Computed values

r2SCAN with spin–orbit coupling run on antifluorite Rh₂P, at the r2SCAN equilibrium geometry finished: ρ₀λ product (constant mean free path approximation) = 9.64 ×10⁻¹⁶ Ω m²
LAK run on AuCu3-type Pd₃Sc, at the r2SCAN equilibrium geometry finished: ρ₀λ product (constant mean free path approximation) = 13.6 ×10⁻¹⁶ Ω m²
r2SCAN run on Cd₂SrGe₂ [I4/mmm, No. 139], at the r2SCAN equilibrium geometry finished: a-axis ρ₀λ figure of merit in the constant-mean-free-path approximation = 26.1 ×10⁻¹⁶ Ω m², resistivity–mean free path product for transport along c, constant-λ approximation = 15.0 ×10⁻¹⁶ Ω m², resistivity times electron mean free path (same λ for all states, from the directional mean of the conductivity) = 20.9 ×10⁻¹⁶ Ω m²
r2SCAN with spin–orbit coupling run on ZnZr₅Sb₃ [P6₃/mcm, No. 193], at the r2SCAN equilibrium geometry finished: a-axis ρ₀λ figure of merit in the constant-mean-free-path approximation = 31.8 ×10⁻¹⁶ Ω m², resistivity–mean free path product for transport along c, constant-λ approximation = 26.0 ×10⁻¹⁶ Ω m², resistivity times electron mean free path (same λ for all states, from the directional mean of the conductivity) = 29.6 ×10⁻¹⁶ Ω m²
PBEsol run on LaZnGa [P63/mmc], r2SCAN structure finished: a-axis ρ₀λ figure of merit in the constant-mean-free-path approximation = 24.7 ×10⁻¹⁶ Ω m², resistivity–mean free path product for transport along c, constant-λ approximation = 45.0 ×10⁻¹⁶ Ω m², resistivity times electron mean free path (same λ for all states, from the directional mean of the conductivity) = 29.1 ×10⁻¹⁶ Ω m²
r2SCAN run on AlPd₂Sr₂ [Fdd2, No. 43], crystal structure from r2SCAN, cell edges c, a, b in order of increasing length finished: a-axis ρ₀λ figure of merit in the constant-mean-free-path approximation = 34.6 ×10⁻¹⁶ Ω m², ρ₀λ product along b (constant mean free path approximation) = 21.8 ×10⁻¹⁶ Ω m², resistivity–mean free path product for transport along c, constant-λ approximation = 41.1 ×10⁻¹⁶ Ω m², resistivity times electron mean free path (same λ for all states, from the directional mean of the conductivity) = 30.3 ×10⁻¹⁶ Ω m²
r2SCAN run on HfP₂ [Pnma, No. 62], r2SCAN cell and atomic positions, with c > a > b finished: a-axis ρ₀λ figure of merit in the constant-mean-free-path approximation = 41.7 ×10⁻¹⁶ Ω m², ρ₀λ product along b (constant mean free path approximation) = 59.5 ×10⁻¹⁶ Ω m², resistivity–mean free path product for transport along c, constant-λ approximation = 108 ×10⁻¹⁶ Ω m², resistivity times electron mean free path (same λ for all states, from the directional mean of the conductivity) = 59.9 ×10⁻¹⁶ Ω m²
r2SCAN run on B2 FeTi, at the r2SCAN equilibrium geometry finished: ρ₀λ product (constant mean free path approximation) = 21.7 ×10⁻¹⁶ Ω m²
RPBE run on hexagonal NbB₂ (remark: not checked against measurements) finished: a-axis ρ₀λ figure of merit in the constant-mean-free-path approximation = 6.18 ×10⁻¹⁶ Ω m², resistivity–mean free path product for transport along c, constant-λ approximation = 6.03 ×10⁻¹⁶ Ω m², directionally averaged resistivity–mean free path product, constant-λ approximation = 6.13 ×10⁻¹⁶ Ω m²
LAK run on AuMg₃ [P3̄c1, No. 165], at the r2SCAN equilibrium geometry finished: a-axis ρ₀λ figure of merit in the constant-mean-free-path approximation = 15.0 ×10⁻¹⁶ Ω m², resistivity–mean free path product for transport along c, constant-λ approximation = 19.9 ×10⁻¹⁶ Ω m², resistivity times electron mean free path (same λ for all states, from the directional mean of the conductivity) = 16.4 ×10⁻¹⁶ Ω m²
PBEsol run on AgLi [I4₁/amd, No. 141], at the r2SCAN equilibrium geometry (remark: the lattice has imaginary phonons at 295 K in one or more functionals) finished: a-axis ρ₀λ figure of merit in the constant-mean-free-path approximation = 10.7 ×10⁻¹⁶ Ω m², resistivity–mean free path product for transport along c, constant-λ approximation = 11.0 ×10⁻¹⁶ Ω m², resistivity times electron mean free path (same λ for all states, from the directional mean of the conductivity) = 10.8 ×10⁻¹⁶ Ω m²
PBEsol run on Co₂HfSi₂ [I4/mmm, No. 139] (remark: not checked against measurements) finished: a-axis ρ₀λ figure of merit in the constant-mean-free-path approximation = 16.2 ×10⁻¹⁶ Ω m², resistivity–mean free path product for transport along c, constant-λ approximation = 8.13 ×10⁻¹⁶ Ω m², directionally averaged resistivity–mean free path product, constant-λ approximation = 12.2 ×10⁻¹⁶ Ω m²
PBEsol run on LaRhGe2 [Cmcm], r2SCAN structure, axes c < a < b finished: a-axis ρ₀λ figure of merit in the constant-mean-free-path approximation = 12.2 ×10⁻¹⁶ Ω m², ρ₀λ product along b (constant mean free path approximation) = 41.8 ×10⁻¹⁶ Ω m², resistivity–mean free path product for transport along c, constant-λ approximation = 10.1 ×10⁻¹⁶ Ω m², resistivity times electron mean free path (same λ for all states, from the directional mean of the conductivity) = 14.6 ×10⁻¹⁶ Ω m²
LAK run on CuZr₂ [I4/mmm, No. 139], at the r2SCAN equilibrium geometry (remark: the lattice has imaginary phonons at 295 K in one or more functionals) finished: a-axis ρ₀λ figure of merit in the constant-mean-free-path approximation = 14.7 ×10⁻¹⁶ Ω m², resistivity–mean free path product for transport along c, constant-λ approximation = 25.5 ×10⁻¹⁶ Ω m², resistivity times electron mean free path (same λ for all states, from the directional mean of the conductivity) = 17.1 ×10⁻¹⁶ Ω m²
LAK run on AlAuY [Pnma, No. 62], r2SCAN cell and atomic positions, with c > a > b finished: a-axis ρ₀λ figure of merit in the constant-mean-free-path approximation = 27.3 ×10⁻¹⁶ Ω m², ρ₀λ product along b (constant mean free path approximation) = 11.3 ×10⁻¹⁶ Ω m², resistivity–mean free path product for transport along c, constant-λ approximation = 25.1 ×10⁻¹⁶ Ω m², resistivity times electron mean free path (same λ for all states, from the directional mean of the conductivity) = 18.2 ×10⁻¹⁶ Ω m²
HSE06 run on TiCu4 [Pnma], r2SCAN structure, axes b < a < c finished: a-axis ρ₀λ figure of merit in the constant-mean-free-path approximation = 19.0 ×10⁻¹⁶ Ω m², ρ₀λ product along b (constant mean free path approximation) = 14.5 ×10⁻¹⁶ Ω m², resistivity–mean free path product for transport along c, constant-λ approximation = 16.6 ×10⁻¹⁶ Ω m², resistivity times electron mean free path (same λ for all states, from the directional mean of the conductivity) = 16.5 ×10⁻¹⁶ Ω m²